At the vdW-DF2 level, adsorbed MoOCl4 on bare Ru(0001) (coverage 0.99 per nm², reacted: split into MoOCl (on Ru) and 3 × Cl (on Ru), 3 Mo-Cl bonds opened) (remark: the same calculation in r2SCAN+rVV10 missed its lab check) shows a reactive adsorption energy from the gas (negative if exothermic) of -4.30 eV.
At the rev-vdW-DF2//r2SCAN+rVV10 level, SiH3(NiPr2) adsorbed on F-terminated Si(100)-(2×1) with one F per dimer atom (coverage 0.85 per nm², reacted: split into SiC6H16NF (with F from the surface, unbound) and H (on Si), 1 Si-H bond opened) (remark: not checked against measurements; other products may be lower) shows a reactive adsorption energy from the gas (negative if exothermic) of -1.15 eV.
According to ωB97M-V//r2SCAN+rVV10, GaMe adsorbed on α-cristobalite SiO2(101) with 4.9 single silanols per nm² (coverage 0.61 per nm², reacted: split into GaOH (with OH from the surface, unbound) and CH3 (on Si), 1 Ga-C bond opened) (remark: the same calculation in r2SCAN+rVV10 missed its lab check; other products may be lower) has a reactive adsorption energy from the gas (negative if exothermic) of -1.05 eV.
According to ωB97M-V//r2SCAN+rVV10, H2O adsorbed on bare amorphous HfO2 (coverage 0.84 per nm², reacted: split into OH (on Hf) and H (on O), 1 O-H bond opened) (remark: not checked against measurements; one small patch, and a learned potential made the glass; other products may be lower) has a reactive adsorption energy from the gas (negative if exothermic) of -1.86 eV.
According to RPBE-D3//r2SCAN+rVV10, XeF2 adsorbed on β-Si3N4(0001) with 6.0 NH2 and 6.0 NH per nm² (coverage 0.67 per nm², reacted: split into Xe (unbound), F (unbound) and F (on Si), 2 Xe-F bonds opened) (remark: not checked against measurements) has a reactive adsorption energy from the gas (negative if exothermic) of -2.73 eV.
According to r2SCAN+rVV10, HCl on clean amorphous Al2O3 (coverage 0.90 per nm², reacted: split into Cl (on Al) and H (on O), 1 Cl-H bond opened) (remark: not checked against measurements; one small patch, and a learned potential made the glass; other products may be lower) has a reactive adsorption energy from the gas (negative if exothermic) of -2.39 eV.
At the rev-vdW-DF2//r2SCAN+rVV10 level, HF on the hydroxylated (001) facet of anatase-phase TiO2 carrying 4.7 terminal OH groups per nm² (coverage 0.78 per nm², reacted: split into F (on Ti) and H (on O), 1 F-H bond opened) (remark: not checked against measurements; the real surface's reconstruction is left out; other products may be lower) shows a reactive adsorption energy from the gas (negative if exothermic) of -0.93 eV.